First-principles data

## interstitial F in amorphous In-Ga oxide (In:Ga = 1:1), at a site where it rests at charge -1 as a fluoride ion, with F bonded to In at 2.18 Å, In at 2.23 Å, In at 2.28 Å, Fermi level at the conduction band minimum, against ½F2
DD-PBE0 results
remark: a learned potential made the glass; not checked against measurements; one site in one model
defect formation energy E^f[X^q] for q = -1: -3.20 eV

## O vacancy with added 2 H near the interface of amorphous Al2O3 on SnO(001), d_int = 2.7 Å (in SnO, from interface #1)
HSE06+D3(BJ) results
remark: one site in one model; one charge is only metastable; the passivant doesn't stay bonded at the defect; includes a wider rearrangement of the stack; this method missed its lab check
(+4/+3) charge transition level above the VBM of SnO: -0.02 eV
(+3/+2) charge transition level above the VBM of SnO: 0.28 eV
(+2/+1) charge transition level above the VBM of SnO: 0.84 eV
(+1/0) charge transition level above the VBM of SnO: 1.02 eV